According to r2SCAN, an O atom (bonded to 2 In and 1 Ga; 3.94 Å from the defect) at an O vacancy (charge 0; the missing O was bonded to 3 In; nearest metals In at 1.7 Å, In at 2.0 Å, In at 2.3 Å, Ga at 3.0 Å and Ga at 3.5 Å) in a-InGaZnO (In:Ga:Zn = 3:2:1) (remark: not checked against measurements; a learned potential made the glass; with the core hole its sign may differ) has an initial-state ΔBE(O 1s) vs. the O mean in the defect-free film of 0.23 eV and a ΔE_B(O 1s, initial state) with respect to the same site in the defect-free cell of 0.14 eV.